Calculated properties

| Crystal | System | Method | DOS within ~0.2 eV of E_F [states/eV per atom] |
|---|---|---|---|
| ScHf2Zn9 | (100) film, about 8 Å thick (on the ordered crystal's own axes), with Hg for the outermost Zn | DFT-r2SCAN | 0.682 |